DFT results

In2 S1 Se3 Zn1 (P1), mobile holes (h⁺) by HSE06 with spin–orbit coupling => S (600 K, doping 1e+18 cm⁻³) 604 μV/K, S (600 K, doping 1e+19 cm⁻³) 409 μV/K, S (600 K, doping 1e+20 cm⁻³) 233 μV/K, S (600 K, doping 1e+21 cm⁻³) 102 μV/K
SrMgP2O7 (P21/c), at 600 K by r²SCAN => upper cut-off frequency enclosing 50% of the integrated spectral thermal conductivity κ(ω) 63 cm-1, upper cut-off frequency enclosing 90% of the integrated spectral thermal conductivity κ(ω) 269 cm-1
Ba1 Ca1 O6 Ti2 (Amm2) by r²SCAN => high-frequency dielectric constant ε∞ 4.82, ionic contribution to the dielectric constant 26.9, RI 2.20, birefringence 0.150, below-gap reflectance 0.140, electronic dipole polarizability 17.0 Å³ per formula unit
As1 Cu1 Sr1 (P6₃/mmc) by r²SCAN => (s11 + s12) at T = 0 K 6.18 1/TPa, elastic compliance constant s13 at T = 0 K -2.08 1/TPa, elastic compliance constant s33 at T = 0 K 12.3 1/TPa
RhPd4Zn5 (P4/mmm) by r²SCAN => intraband plasma frequency Ωp 5.8 eV, Fermi-surface rms of the electron group velocity 0.84 ×10⁶ m/s, ħω_ln 9.7 meV, λ-weighted rms phonon frequency √⟨ω²⟩ 15 meV, λ⟨ω²⟩ 45 meV², phonon energy ħω where cumulative λ(ω) reaches λ/2 12 meV
Ba6 O1 P3 (Cmc2₁), at 300 kelvin by r2SCAN+rVV10 (remark: metallic, and in good metals electrons carry most of the heat; the lattice part leaves out scattering by electrons, so may be too high) => a-axis phonon thermal conductivity κph 1.0 W m⁻¹ K⁻¹, κ_lat (b axis) 0.91 W m⁻¹ K⁻¹, lattice thermal conductivity along [001] 1.5 W m⁻¹ K⁻¹
Li₂GeO₃ (lithium metagermanate) (Cmc2₁), electron transport by HSE06 with spin–orbit coupling => S (900 K, doping 1e+18 cm⁻³) -556 μV/K, S (900 K, doping 1e+19 cm⁻³) -358 μV/K, S (900 K, doping 1e+20 cm⁻³) -174 μV/K
Mg1 O6 Sn1 Te1 (P-31c), at 600 kelvin by r²SCAN => lattice component of thermal conductivity (κl) 9.5 W m⁻¹ K⁻¹, isotopically pure lattice thermal conductivity 9.6 W m⁻¹ K⁻¹, phonon thermal conductivity κph in grains of size 100 nm 6.5 W m⁻¹ K⁻¹, thermal diffusivity α (lattice only) 2.8 mm²/s, constant-volume heat capacity 3.41 MJ/(m³ K), heat-capacity-weighted mean anharmonic linewidth relative to frequency (%) 1.7
Fe1 Hf2 Pt1 Sb2 (I-42d) by r²SCAN => rms vibrational amplitude of antimony in the c direction at 298 K 0.062 angstrom, rms displacement of Sb perpendicular to c at 298 K 0.063 angstrom
P4 Pd1 Si3 (I-42m) by r²SCAN => powder SHG coefficient 17.5 pm/V, largest nonlinear optical coefficient d with fundamental and second harmonic polarised in the same direction 23.9 pm/V, Miller δ 0.005 pm/V
O3 Sm1 Ti1 (Pnma) by r2SCAN+U => phonon cut-off frequency ν_max 657 cm-1, highest longitudinal-optic mode frequency at the Brillouin zone centre 656 cm-1, phonon band centre 326 cm-1, first-moment Debye temperature 626 K, largest gap in the vibrational density of states (VDOS) 56 cm-1, zero-point energy 60.7 meV atom⁻¹
delafossite CuCoO₂ (R-3m) by r2SCAN+U => average second-order on-site IFC of Cu atoms 177 N/m, average second-order on-site IFC of Co atoms 521 N/m, average second-order on-site IFC of O atoms 317 N/m